{"compound": "tetragonal WSi2", "space_group": "I4/mmm", "system": "-0.5% biaxial strain in the (100) plane", "method": "GGA-PBEsol", "lowest zone-center optical phonon frequency (negative if imaginary) [cm⁻¹]": 266.3}
{"compound": "bct Sn", "space_group": "I4/mmm, no. 139", "system": "started as I4/mmm", "method": "GGA-PBEsol", "remark": "doubtful", "avg. Fermi velocity vF [10⁵ m/s]": 15.43}